Simulation summary

We ran DFT-PBEsol on cubic Ba2PrSbO6 [Fm-3m, no. 225] (+1.6% biaxial strain in the (110) plane) and found that its V/N is 15.9 Å^3/atom.
We ran rev-vdW-DF2 on Pb2Sc2Se5 [P-3m1] (P-3m1 order with 29% unlike pairs) and found that its V/N is 26.4 Å^3/atom.